Crystal & Symmetry & Theory & Remark & Bulk over shear modulus & Longitudinal sound speed [km/s] & Transverse sound speed [km/s] & Mean sound speed [km/s] & Debye temperature [K] & Minimum lattice thermal conductivity [W/(m K)] \\
\hline
La6As5Te & C2/m & r2SCAN+rVV10 & metallic, and in good metals electrons carry most of the heat & 1.66 & 4.54 & 2.62 & 2.91 & 279 & 0.56 \\
MgInAlS4 & I-4 & r2SCAN & - & 2.03 & 4.71 & 2.57 & 2.86 & 295 & 0.66 \\
BaPdP & P213 & r2SCAN & metallic, and in good metals electrons carry most of the heat & 2.77 & 4.12 & 2.03 & 2.28 & 236 & 0.55 \\
Sc4AsS3 & Cmmm & r2SCAN & metallic, and in good metals electrons carry most of the heat & 1.63 & 6.80 & 3.95 & 4.38 & 494 & 1.2 \\